Computed values

compound  symmetry  method  absorption of a small sphere in water (400 to 700 nm) [μm²/μm³]  absorption of a small sphere in water (700 to 1350 nm) [μm²/μm³]
hexagonal Pd6GeAs2  P-62m  r²SCAN  16  5.0
orthorhombic CaAg6Au6  Immm  r²SCAN  36  2.8
rhombohedral LaCo2Cu  R-3m  r²SCAN  17  4.6
BaSrIn6  P-6m2  r²SCAN  16  4.1
orthorhombic HfTi2IrAu2Al3  Amm2  r²SCAN  15  4.4
Fe3Ir4  I4/mmm  r²SCAN  9.8  2.8
orthorhombic YSc5Pt6  Cmmm  r²SCAN  32  5.7
tetragonal Ag3Au12Sb  P4/mmm  r²SCAN  25  2.2
orthorhombic ZrTaAl  Imma  r²SCAN  15  5.1
monoclinic Y2Ru2Ga2C  C2/m  r²SCAN  16  5.7
TaNbPd2B2  Amm2  r²SCAN  11  4.2
tetragonal Ag5Ga4  I4/mmm  r²SCAN  7.0  1.6